- ordered Ga$_{0.5}$Al$_{0.5}$Sb (P$\bar{4}$m2): DD-r²SCANH with spin-orbit coupling calculated band-gap energy 1.2 eV
- PdGaSnIrTe$_2$ (P2$_1$/c): r²SCAN+rVV10 crystallographic density D$_x$ 9.46 g cm⁻³, cohesion energy 4.33 eV per atom
- LiVMoO6 (P-1), (11-1) surface: r2SCAN meta-GGA γ$_{surf}$ 0.4 J m-2
- Ti$_7$Nb$_2$N$_9$ (R$\bar{3}$m): r2SCAN meta-GGA volume 10 Å³ per atom
- K$_2$BeSiH$_6$ (P3m1): r2SCAN meta-GGA heat of formation -0.2 eV per atom
- Y$_3$Sb$_5$O$_{12}$ (I$\bar{4}$3m): r2SCAN meta-GGA crystallographic density D$_x$ 5.65 g cm⁻³, cohesion energy 5.37 eV per atom
- InHf$_3$S$_6$ (C2/m): r²SCAN+rVV10 shear modulus 25 GPa, Young modulus 59 GPa
- Ba$_{23}$HgSb$_8$(BO$_3$)$_8$ (P3m1): r2SCAN meta-GGA volume 25 Å³ per atom